DFT results

crystal & space group & system & observed & method & remark & result \\
\hline
Pd$_4$AgAuSn$_2$ & P4/nmm, no. 129 & 2 + 2 superlattice & - & GGA-PBEsol & - & atomic volume 16 A^3/atom \\
MnFe$_3$Co$_3$Pt & Pm, no. 6 & 2 + 2 superlattice & - & GGA-PBEsol & - & atomic volume 12 A^3/atom \\
LaNbVSi$_2$C & P4/mmm, no. 123 & 2 + 2 superlattice & - & r²SCAN & - & atomic volume 17 A^3/atom \\
InAl$_2$GaAsPSb$_2$ & P1, no. 1 & 1 + 1 superlattice & - & r²SCAN & - & atomic volume 26 A^3/atom \\
TiNbAl$_2$ & P4/mmm, no. 123 & 2 + 2 superlattice & - & BEEF-vdW & - & heat of formation -0.4 eV per atom \\
tetragonal CoFeMn$_4$Ge$_2$ & P$\bar{4}$m2 & 2/2 superlattice & - & GGA-PBEsol & doubtful & atomic volume 11 A^3/atom \\
CoPtNi & P$\bar{6}$m2, no. 187 & - & - & LDA & - & density of electronic states g(E) within roughly 0.4 eV on either side of the Fermi level 1.342 states/eV per atom; spin polarization ratio near the Fermi energy -65.32 %; largest local spin magnetic moment μ$_{spin}$ 1.827 μB \\
1T-MnSe$_2$ & - & - & MnSe2 (P-3m1): saturation moment per atom 1.3 μB (monolayer, film, approximate, MBE-grown on GaSe-seeded GaAs) & mBEEF & - & net magnetization 1.0 μ_B/atom \\
Ir$_2$SiGeP$_2$ & Pm, no. 6 & 1 + 1 superlattice & - & r²SCAN & - & average distance d$_{avg}$ from Ge to the 6 nearest atoms 2.613 Å; average distance d$_{avg}$ from Si to the 6 nearest atoms 2.575 Å \\
CrMoB & P4/nbm, no. 125 & 2 + 2 superlattice & - & r2SCAN+rVV10 & - & atomic volume 11 A^3/atom \\
AgCuCdSnSe$_2$S$_2$ & P$\bar{4}$, no. 81 & 2 + 2 superlattice & - & HSE06 & - & median energy of optical transitions 4.601 eV \\
CuBSeS & I2$_1$2$_1$2$_1$, no. 24 & 1 + 1 superlattice & - & GGA-PBEsol & - & atomic volume 15 A^3/atom \\
CoRuCuAl$_2$ & Pmn2$_1$, no. 31 & 2 + 2 superlattice & - & r²SCAN & - & average distance d$_{avg}$ from Co to the 8 nearest atoms 2.493 Å \\
Fe2ZnSi & P4/mmm & - & - & MS1 & doubtful: it includes the strain energy of another functional's geometry & heat of formation 0.0 eV per atom \\
AlGaSSe2 & Imm2 & 1 + 1 superlattice & - & HSE06 & - & median energy of optical transitions 7.088 eV \\
WPtCu & P4/nmm, no. 129 & - & - & MS2 & - & density of electronic states g(E) within roughly 0.4 eV on either side of the Fermi level 0.426 states/eV per atom \\
Sc$_6$Ru$_4$FeCo & P4/mmm, no. 123 & 2 + 2 superlattice & - & HSE06 & - & calculated VBM–CBM gap 0.0 eV \\
Co2HfGe2 & I4/mmm & - & - & MACE-MPA-0 (machine-learned potential) & - & K$_0$ 172 GPa \\
ZrHfCrSe & Pmma, no. 51 & 2 + 2 superlattice & - & r²SCAN & - & heat of formation -0.4 eV per atom \\
YScC$_3$N$_6$ & Cm, no. 8 & 1 + 1 superlattice & - & r²SCAN & - & average distance d$_{avg}$ from Y to the 7 nearest atoms 2.403 Å; average distance d$_{avg}$ from Sc to the 7 nearest atoms 2.323 Å \\
Cu3Al & Pmmn & - & - & HSE06 & - & atomic volume 12 A^3/atom \\
TaNbMn$_2$Ni$_4$ & P4/nmm, no. 129 & 2 + 2 superlattice & - & r²SCAN & - & reflectance R at λ = 589 nm 54.49 %; real part of the complex refractive index at 589 nm 4.285; optical extinction coefficient at a wavelength of 589 nm 3.119; real part of the complex refractive index at 193 nm 0.937; optical extinction coefficient at a wavelength of 193 nm 2.362 \\
CoSeS & Pmn2$_1$, no. 31 & - & - & r²SCAN & - & net magnetization 0.3 μ_B/atom \\
Po$_2$Bi$_2$S & - & 2D sheet, two layers, turned 180°, Po over Po & - & r2SCAN+D3(BJ) & - & interlayer binding energy of the bilayer 0.225 J/m^2 \\